First-principles data

amorphous oxide of indium and gallium, metal atomic ratio 3:1 by DD-PBE0 (remark: a learned potential made the glass) → high-frequency dielectric constant 3.92
diffusion of the N self-interstitial along the (11-22) twin boundary in WC-type TaN by r²SCAN (remark: not checked against measurements) → defect segregation energy, E$_{seg}$, from the TaN bulk to the boundary (negative for attraction) -5.29 eV